Calculations on ZrTaSi [#129] with TM yield a volume of 18 Å³ per atom.
Calculations on ScZnRhO4 [#74] with HSE06 hybrid DFT yield a volume of 11 Å³ per atom.
With PBEsol+D3(BJ), we obtain for ordered AlP0.8Sb0.2 [#119] a volume of 22 Å³ per atom.
With r2SCAN meta-GGA, we obtain for TiTaRu2 [#63] a volume of 15 Å³ per atom.
Calculations on HgScAu2Si2 [Amm2] with r²SCAN+SOC yield a volume of 18 Å³ per atom.
With GGA-PBEsol, we obtain for FeNi3S4 [#215] a volume of 16 Å³ per atom.
With PET-MAD-S 1.6 (machine-learned potential), we obtain for ordered MgS0.5Te0.5 [#160] a volume of 28 Å³ per atom.
With GGA-PBEsol, we obtain for CeIr [#194] a volume of 22 Å³ per atom.